DFT results

InCl$_{3}$⁺ + AsH$_{3}$ + 2e⁻ channel in electron ionization of gas-phase InCl$_{3}$(AsH$_{3}$)
functional: B2GP-PLYP-D3(BJ)//ωB97X-D3(BJ)
remark: not checked against measurements
thermochemical threshold energy at 0 K: 11.69 eV

Mg at the Cu/β-Si$_{3}$N$_{4}$ coincidence phase boundary, (111) plane of Cu against (0001) plane of β-Si$_{3}$N$_{4}$, most stable interstitial configuration, interfacial area of 0.50 nm² per solute, 9:1 surface-cell matching, rotated 0°, strains of -0.3% and -0.3% applied to Si$_{3}$N$_{4}$
functional: DFT-r2SCAN
remark: not checked against measurements; an idealized interface, with no sites tried inside the Si3N4
segregation energy from a substitutional site in bulk Cu (negative if bound): -0.50 eV